ωB97M-V//ωB97X-D3(BJ) gives the homogeneous gas reaction in which Nb(C₂H₅)F₄ and Zn(C₂H₅)₂ swap ligands to yield Nb(C₂H₅)₂F₃ and Zn(C₂H₅)F an Eckart tunneling coefficient of the highest-lying transition state at 100 °C of 1, an Eckart tunneling coefficient of the highest-lying transition state at 200 °C of 1, an Eckart tunneling coefficient of the highest-lying transition state at 300 °C of 1 and an Eckart tunneling coefficient of the highest-lying transition state at 400 °C of 1.

DFT (r2SCAN) gives a Pb-on-Si substitution (Pb_Si) in hafnium silicate (No. 141) (remark: this charge state isn't settled) a net atomic charge of Pb from Bader analysis, defect charge state +3 of 2.12 e, a net atomic charge of Pb from Bader analysis, defect charge state 0 of 2.13 e, a net atomic charge of Pb from Bader analysis, defect charge state -1 of 1.66 e and a net atomic charge of Pb from Bader analysis, defect charge state -2 of 1.33 e.

PBEsol ΔSCF on r²SCAN+rVV10 geometries gives a C atom (in a molecule with no bond to the surface; bonded to H, 2 C and Ru; one of 10 alike) of intact adsorbed RuCp2 on surface-hydroxylated (0001) α-Al₂O₃ (areal density of bridging OH = 15.3 nm⁻²) (coverage 0.73 × 10¹⁴ cm⁻²) (remark: its lab check passed, but had no case like this) an EB(C 1s) (adsorbate-free surface E_vac = 0, calibrated to one experimental line) of 289.32 eV.

hybrid DFT (HSE06) predicts that a W–F defect pair (W_In–Fᵢ) in IGZO (No. 10) (Ga and Zn ordered in rows, charge +1, spin 1/2, on the In site with 6 O at a mean 2.19 Å, about Cs symmetry, nucleus: In with 6 O at 2.12 to 2.32 Å, 3.32 Å from the atom with the most spin, mean of 2 alike) (remark: sensitive to the k-mesh; rough, as it's sensitive to the k-mesh; the isotropic part lacks core polarization) has a ¹¹⁵In hyperfine A-tensor eigenvalue with the smallest absolute value of 19.4 MHz, an A(¹¹⁵In) principal value (second largest in magnitude) of 19.4 MHz and an A(¹¹⁵In) principal value (largest in magnitude) of 20.9 MHz.

DFT (r2SCAN) gives an O atom (bonded to 2 Ga and 2 Zn; 2.23 Å from the defect) at an O vacancy with one H 3.9 Å away (charge -1; as H on metal; the missing O was bonded to 1 Ga and 3 Zn; the metals nearest to the vacant site are Ga at 1.6 Å, Zn at 1.6 Å, Ga at 2.0 Å, Ga at 3.2 Å and Ga at 3.3 Å) in a-In–Ga–Zn–O with cation ratio In:Ga:Zn = 1:3:2 (remark: not checked against measurements; a learned potential made the glass; it may ionize in a larger cell; metals trap two of the electrons, and in HSE06 such forms are almost never as stable as charge +1; without the cell's charged background, about 0.2 eV higher per unit of positive charge; with the core hole its sign may differ) an initial-state ΔBE(O 1s) vs. the O mean in the defect-free film of -0.03 eV and an initial-state ΔBE(O 1s) vs. the same atom without the defect of -0.08 eV.

rev-vdW-DF2 predicts that CH₃ on the Si-terminated (10-12) surface of NbSi₂ precovered with 16.3 F/nm² (periodic surface cell of 1.53 square nanometres) (remark: the surface itself rearranges; the layer rearranges into a higher form than its reference, and a lower one may exist; the layer has a lower arrangement that the search missed; may include a further rebuilding of the surface) has a shortest C–Si bond length between adsorbate and surface of 1.88 Å and an adsorbate C–H bond length of 1.10 Å.

PBEsol on rescaled r²SCAN geometries predicts that the Cu-Cu pair (Cu on Ru's site) in Ru (P63/mmc) (96-site supercell, 4.31 Å apart, on lattice sites 4.27 Å apart, sharing 3 host neighbours) (remark: the same calculation in r2SCAN missed its lab check on indium's pairs in Cu and Ag) has a binding energy (positive for attraction) of 0.013 eV.

ωB97X-D3(BJ) gives the TS of the protolysis Si(CH₃)(NH₂)₃(g) + NH₃(g) → Si(NH₂)₄(g) + CH₄(g) (singlet-state reaction) an imag. freq. (abs. value) of 1067 cm^-1, a d(Si–H) of the additional bond between the reactants of 1.98 Å, a Mayer bond order of the extra silicon–hydrogen bond connecting the two reactant fragments of 0.14 and a sum of Hirshfeld charges on the atoms of the first reactant of -0.20 e.

hybrid DFT (HSE06) gives a gallium dangling bond bonded to three N with Si substituted for the gallium atom, near the interface of Si₃N₄ on the polar faces of Al₀.₂₅Ga₀.₇₅N (interface 1: metal-face Al₀.₂₅Ga₀.₇₅N(0001)/Si₃N₄, 0.6 Å into Al₀.₂₅Ga₀.₇₅N) (remark: one site in one model; shallow levels aren't counted; the defect moves or rebonds away from this site) a stable defect charge at EF − EV = 0, with EV that of Al₀.₂₅Ga₀.₇₅N of 2 e and a lowest-energy charge state with the Fermi level at the Al₀.₂₅Ga₀.₇₅N CBM of 0.00 e.

r²SCAN+rVV10 gives an isolated slab with 8 metal-atom layers built from bulk P42/nmc Hf₀.₅Zr₀.₅O₂ in the (100) orientation (cations ordered in alternating Hf and Zr planes, 3 HCl added to each face of the 37 Å² surface cell, Miller indices for a 3.6 × 3.6 × 5.2 Å cell) (remark: not checked against measurements; the bare film is only metastable) a reaction energy per HCl taken up by the bare film (negative if exothermic) of -1.732 eV.

G0W0@ωB97X-D3(BJ)//ωB97X-D3(BJ) gives gaseous RhS2 (name: rhodium disulfide) (remark: not checked against measurements; a ground state's spin is unsure; a species has a lower, rearranged form) a vertical ionization energy from occupied level 19 (counted from the HOMO, degenerate levels as one) of 21.8 eV.

HISS gives a C–H defect pair (C_O–Hᵢ) in cubic indium oxide (total magnetic moment 1 μB for q = 0 and 0 μB for q = -1) (remark: one charge is never the lowest (negative U); such values missed their lab check) a structural relaxation energy of the q = 0 state from the atomic positions of the q = -1 state of 1.00 eV, a Huang–Rhys factor in charge state 0, starting from the geometry of charge state -1 of 26, an effective vibrational energy ħΩ of the charge 0 state along the 0/-1 configuration coordinate of 34 meV, a structural relaxation energy of the q = -1 state from the atomic positions of the q = 0 state of 1.19 eV, a Huang–Rhys factor in charge state -1, starting from the geometry of charge state 0 of 27 and an effective vibrational energy ħΩ of the charge -1 state along the 0/-1 configuration coordinate of 40 meV.